Simulation summary

| Crystal | Symmetry | System | Theory | Remark | Square-wire resistivity at 295 K (5 nm wide) [μΩ cm] | Square-wire resistivity at 295 K (10 nm wide) [μΩ cm] | Square-wire resistivity at 295 K (20 nm wide) [μΩ cm] |
|---|---|---|---|---|---|---|---|
| Ru2Si | Pnma | (001) single crystal, transport along [010], fully diffuse surface scattering (p = 0) | r2SCAN + a Boltzmann size-effect model | not checked against measurements; its bulk resistivity comes from a calculation that missed its lab check | 40.1 | 32.8 | 29.2 |
| nickel monosilicide | Pmmn | (110) surface on top, [1-10] current flow, single-crystal, purely diffuse surfaces, a the shorter of the a and b axes | r2SCAN + a Boltzmann size-effect model | not checked against measurements; its bulk resistivity comes from a calculation that missed its lab check | 37.0 | 24.3 | 17.6 |